First-principles data

Lu₂AlGaW₂O₁₂ (space group P-3) by PET-OMAD-S (machine-learned potential) => lowest optical phonon at the zone centre (negative if imaginary) 87.09 cm⁻¹
NiPt (space group R-3m) by DFT (PBEsol) => lowest optical phonon at the zone centre (negative if imaginary) 56.01 cm⁻¹
Zr₂S₃Te (space group P3m1), (0001) in-plane biaxial strain of +1% by r²SCAN+rVV10 => lowest optical phonon at the zone centre (negative if imaginary) 26.00 cm⁻¹
HfAl2Mn3 (space group P4/mmm), +3.6% shear strain between [100] and [001] by MACE-MPA-0 (machine-learned potential) => lowest optical phonon at the zone centre (negative if imaginary) 106.6 cm⁻¹
LiCd₂GaS₄ (space group I-42m) by PET-OMat-S (machine-learned potential) => lowest optical phonon at the zone centre (negative if imaginary) 65.86 cm⁻¹
ScGeSbTe4 (space group R3m) by r²SCAN+rVV10 => lowest optical phonon at the zone centre (negative if imaginary) 33.31 cm⁻¹
InAlSb2 (space group P-4m2), -1.6% biaxial strain in the (001) plane by DFT (PBEsol) => lowest optical phonon at the zone centre (negative if imaginary) 31.43 cm⁻¹
ScNiAs (space group F-43m) by DFT (PBEsol) => lowest optical phonon at the zone centre (negative if imaginary) 217.6 cm⁻¹, birefringence (extraordinary less ordinary index) 0.000
Ag2ZnGa2 (space group P-3m1) by HSE12s => lowest optical phonon at the zone centre (negative if imaginary) 41.45 cm⁻¹
OCl₂ (space group I4₁/amd) by rVV10 => lowest optical phonon at the zone centre (negative if imaginary) 72.48 cm⁻¹
In₂Ga₂SSe₃ (space group Pm), (001) in-plane biaxial strain of -3% by HSE06+D3(BJ) => lowest optical phonon at the zone centre (negative if imaginary) 49.02 cm⁻¹
Zr₅Ru₃ (space group P4/mmm), [110] axis strained uniaxially by -1.5% by DFT (PBEsol) => lowest optical phonon at the zone centre (negative if imaginary) 61.22 cm⁻¹
Mg₂AgInSe₄ (space group I-42m) by DFT (PBEsol) => lowest optical phonon at the zone centre (negative if imaginary) 42.71 cm⁻¹
Mg₃BN₃ (space group P4/mmm) by PET-OMat-S (machine-learned potential) => lowest optical phonon at the zone centre (negative if imaginary) 147.0 cm⁻¹, mean lattice thermal conductivity at 300 K 13.66 W/(m K), lattice thermal conductivity across the c axis at 300 K 15.39 W/(m K), lattice thermal conductivity along the c axis at 300 K 10.21 W/(m K), mean lattice thermal conductivity at 300 K with a single isotope of each element 14.08 W/(m K)
GaAlPAs (space group R3m), [0001] axis strained uniaxially by -2% by HSE06 hybrid DFT => lowest optical phonon at the zone centre (negative if imaginary) 77.23 cm⁻¹
PtGe₂ (space group Pnnm), (001) in-plane biaxial strain of -1% by PET-OMAD-S (machine-learned potential) => lowest optical phonon at the zone centre (negative if imaginary) 62.60 cm⁻¹
Rb₂SCl₆ (space group Fm-3m), with the lattice vectors of Rb₂SeCl₆ by r2SCAN meta-GGA => lowest optical phonon at the zone centre (negative if imaginary) 47.25 cm⁻¹, mean electronic relative permittivity 3.314, long-wavelength refractive index (mean over directions) 1.821, birefringence (extraordinary less ordinary index) 0.000
SrCaO2 (space group R-3m) by r2SCAN meta-GGA => lowest optical phonon at the zone centre (negative if imaginary) 142.2 cm⁻¹, mean lattice thermal conductivity at 300 K 9.093 W/(m K), lattice thermal conductivity across the c axis at 300 K 9.279 W/(m K), lattice thermal conductivity along the c axis at 300 K 8.720 W/(m K), mean lattice thermal conductivity at 300 K with a single isotope of each element 9.164 W/(m K)
CuAu-ordered CuInS₂ (space group P-4m2), (110) in-plane biaxial strain of +1.5% by DFT-LDA => lowest optical phonon at the zone centre (negative if imaginary) 63.66 cm⁻¹
Bi₄Te₃S₃ (space group Pmn2₁), +1.5% [010]/[100] shear strain by PET-OMAD-S+D3(BJ) (machine-learned potential) (remark: doubtful: it relaxed to a cell whose proportions differ from the given one's by over 8%) => lowest optical phonon at the zone centre (negative if imaginary) 22.33 cm⁻¹
AlPt (space group P4/mmm) by r2SCAN meta-GGA => lowest optical phonon at the zone centre (negative if imaginary) 221.9 cm⁻¹
Sr₂CdAsSb (space group Cmc2₁), biaxially strained by +1.5% in the (010) plane, cell otherwise fixed by HSE06 hybrid DFT => lowest optical phonon at the zone centre (negative if imaginary) 51.19 cm⁻¹
BaRh₂Sn (space group R-3m), +1.5% uniaxial deformation along [0001], cell otherwise fixed by HSE06 hybrid DFT => lowest optical phonon at the zone centre (negative if imaginary) 55.25 cm⁻¹
AgRhO₂ (space group P6₃/mmc) by r2SCAN meta-GGA => lowest optical phonon at the zone centre (negative if imaginary) 30.91 cm⁻¹, mean lattice thermal conductivity at 300 K 60.82 W/(m K), lattice thermal conductivity across the c axis at 300 K 72.01 W/(m K), lattice thermal conductivity along the c axis at 300 K 38.42 W/(m K), mean lattice thermal conductivity at 300 K with a single isotope of each element 61.54 W/(m K)